* AgCuZnSiTe4 (I-4): Boltzmann equation in the hybrid HSE06 ratio of the best direction's lattice thermal conductivity to the worst's at 300 K by the Boltzmann equation in HSE06 1.32, lattice thermal conductivity in its worst direction at 300 K by the Boltzmann equation in HSE06 2.29 W/(m K), mean width of the phonons, as a share of their frequency, in HSE06 at 300 K 1.9 %, mean lattice thermal conductivity at 300 K by the Boltzmann equation in HSE06 2.78 W/(m K)
* Dy3Cu3Sb4 (I-43d): Boltzmann equation in the hybrid HSE06 ratio of the best direction's lattice thermal conductivity to the worst's at 300 K by the Boltzmann equation in HSE06 1.00, lattice thermal conductivity in its worst direction at 300 K by the Boltzmann equation in HSE06 2.12 W/(m K), mean width of the phonons, as a share of their frequency, in HSE06 at 300 K 1.2 %, mean lattice thermal conductivity at 300 K by the Boltzmann equation in HSE06 2.12 W/(m K)
* La₂SnTe (C2/c): Boltzmann equation in the hybrid HSE06 (remark: without scattering by electrons; metallic, and in good metals electrons carry most of the heat; the lattice part leaves out scattering by electrons, so may be too high) ratio of the best direction's lattice thermal conductivity to the worst's at 300 K by the Boltzmann equation in HSE06 1.16, lattice thermal conductivity in its worst direction at 300 K by the Boltzmann equation in HSE06 12.14 W/(m K), mean lattice thermal conductivity in HSE06 at 300 K 13.2 W/(m K)
* In₂GeTe (I4̄2d): Boltzmann equation in the hybrid HSE06 (remark: k-mesh untested) ratio of the best direction's lattice thermal conductivity to the worst's at 300 K by the Boltzmann equation in HSE06 1.12, lattice thermal conductivity in its worst direction at 300 K by the Boltzmann equation in HSE06 5.09 W/(m K), mean lattice thermal conductivity in HSE06 at 300 K 5.5 W/(m K)
* SiSe (Cmc2₁): Boltzmann equation in the hybrid HSE06+D3 (remark: relaxed again to a b axis 7% shorter than its try's) ratio of the best direction's lattice thermal conductivity to the worst's at 300 K by the Boltzmann equation in HSE06 10.42, share of the lattice thermal conductivity that is tunnelling between modes at 300 K by the Boltzmann equation in HSE06 0.47 %, mean width of the phonons, as a share of their frequency, at 300 K by the Boltzmann equation in HSE06 1.20 %, lattice thermal conductivity in its worst direction at 300 K by the Boltzmann equation in HSE06 1.67 W/(m K), mean lattice thermal conductivity in HSE06 at 300 K 11.1 W/(m K)
* Cr₃(P₂O₇)₂ (P1̄): Boltzmann equation in the hybrid HSE06 (remark: without scattering by spins) ratio of the best direction's lattice thermal conductivity to the worst's at 300 K by the Boltzmann equation in HSE06 1.77, lattice thermal conductivity in its worst direction at 300 K by the Boltzmann equation in HSE06 4.95 W/(m K), mean lattice thermal conductivity in HSE06 at 300 K 7.08 W/(m K)
* BeCdSn₂P₄ (I4̄): Boltzmann equation in the hybrid HSE06 ratio of the best direction's lattice thermal conductivity to the worst's at 300 K by the Boltzmann equation in HSE06 1.05, lattice thermal conductivity in its worst direction at 300 K by the Boltzmann equation in HSE06 19.58 W/(m K), mean width of the phonons, as a share of their frequency, in HSE06 at 300 K 0.5 %, mean lattice thermal conductivity at 300 K by the Boltzmann equation in HSE06 20.23 W/(m K)
* TlAgCd2Se4 (Cm): Boltzmann equation in the hybrid HSE06 (remark: k-mesh untested) ratio of the best direction's lattice thermal conductivity to the worst's at 300 K by the Boltzmann equation in HSE06 1.29, lattice thermal conductivity in its worst direction at 300 K by the Boltzmann equation in HSE06 1.25 W/(m K), mean lattice thermal conductivity at 300 K by the Boltzmann equation in HSE06 1.44 W/(m K)
* SnV₂O₆ (C2/m): Boltzmann equation in the hybrid HSE06 (remark: without scattering by spins, k-mesh untested) ratio of the best direction's lattice thermal conductivity to the worst's at 300 K by the Boltzmann equation in HSE06 1.42, lattice thermal conductivity in its worst direction at 300 K by the Boltzmann equation in HSE06 11.88 W/(m K), mean lattice thermal conductivity at 300 K by the Boltzmann equation in HSE06 13.57 W/(m K)
* AuSe₂ (P2₁/m): Boltzmann equation in the hybrid HSE06+D3 (remark: without scattering by electrons) ratio of the best direction's lattice thermal conductivity to the worst's at 300 K by the Boltzmann equation in HSE06 2.68, lattice thermal conductivity in its worst direction at 300 K by the Boltzmann equation in HSE06 1.33 W/(m K), mean lattice thermal conductivity in HSE06 at 300 K 2.4 W/(m K)
* Y₂VO₅ (C2/c): Boltzmann equation in the hybrid HSE06 (remark: without scattering by spins) ratio of the best direction's lattice thermal conductivity to the worst's at 300 K by the Boltzmann equation in HSE06 1.25, lattice thermal conductivity in its worst direction at 300 K by the Boltzmann equation in HSE06 2.44 W/(m K), mean lattice thermal conductivity in HSE06 at 300 K 2.72 W/(m K)
* Y₂Cu₂Se (R3̄m): Boltzmann equation in the hybrid HSE06 (remark: without scattering by electrons; metallic, and in good metals electrons carry most of the heat; the lattice part leaves out scattering by electrons, so may be too high) ratio of the best direction's lattice thermal conductivity to the worst's at 300 K by the Boltzmann equation in HSE06 1.70, lattice thermal conductivity in its worst direction at 300 K by the Boltzmann equation in HSE06 1.86 W/(m K), mean lattice thermal conductivity in HSE06 at 300 K 2.73 W/(m K)